At the hybrid DFT (HSE06) level, GeS2 (I-42d) shows a cell parameter a of 5.732 angstrom, a c-axis length of 9.013 angstrom, a density ρ of 3.068 g/cc, a mean nearest-neighbor separation of 2.226 angstrom, a minimum first-shell distance around S of 2.226 angstrom and a distance from S to its farthest first-shell neighbor of 2.226 angstrom. Experiment gives it a = 5.48, c = 9.14 Å (II). Experiment gives GeS2 (orthorhombic, Fdd2) a density of 3.01 g/cm³.

At the DFT (PBEsol) level, Fe5Al2Si (Fmmm) shows a cell parameter a of 5.552 angstrom, a unit-cell parameter b of 5.556 angstrom, a c-axis length of 11.22 angstrom, a density ρ of 6.931 g/cc and a mean nearest-neighbor separation of 2.388 angstrom.